DFT results

formula, symmetry, theory, formation energy per atom [eV per atom]
hexagonal CoNiP, P-62m, PET-OMat-S (machine-learned potential), -0.50